Formula  Case  Method  Remark  Result
molybdenum disilicide  [1-10]-oriented step edge on the (110) face, C11b structure, unreconstructed, one layer high, from the vicinal (2 2 -1) surface with terraces 15.6 Å wide, third lowest-energy edge termination in PBEsol at midway chemical potentials, whose least coordinated atom is Mo with 5 neighbours, with 1 fewer Si atom per period than the crystal and its terraces would have  RPBE on rescaled PBEsol geometries  the same calculation in r2SCAN+rVV10 missed its lab check  step-edge formation energy per repeat (Δμ at the centre of the window between the elemental limits) 1177 meV; step formation energy β per unit length (chemical potentials halfway between the elemental limits) 257.8 meV/Å; formation energy per step period at the chemical potential of elemental molybdenum 828 meV; formation energy per step period at the chemical potential of elemental silicon 1526 meV
hydrogenated amorphous silicon, with 10% H (modelled as H12Si108)  reaction Si-H + HF → Si-F + H2 of one molecule with one Si-H bond, at one 1.49 Å bond picked as typical, with the attacked Si bonded to 2 H and 2 Si, and the leaving H to 1 Si  r2SCAN on r2SCAN+rVV10 geometries  barely checked against measurements; a learned potential made the glass; some cells of the glass have a lower form; probably about 0.2 eV too low, to judge by coupled cluster on molecules  transition state energy ETS (referenced to the free gas and pristine glass) 1.40 eV